Computed values

Task: estimate the r2SCAN result for a Cu atom occupying a Ge lattice site in rutile GeO2 (P42/mnm) (in its lowest form at each charge) (remark: not checked against measurements).
Answer: relaxation volume for q = -2, E_F at the VBM 8.0 Å3 and relaxation volume of the defect with charge -2, electron chemical potential at the CBM -8.4 Å3

Task: estimate the r2SCAN result for a Rh atom occupying a Si lattice site in Si2Ti (Fddd) (with a the shortest axis and c the longest).
Answer: relaxation volume in a 192-site supercell 4.0 Å3, nearest defect atom–Si distance 2.51 angstrom and Bader charge of the Rh defect atom -1.02 e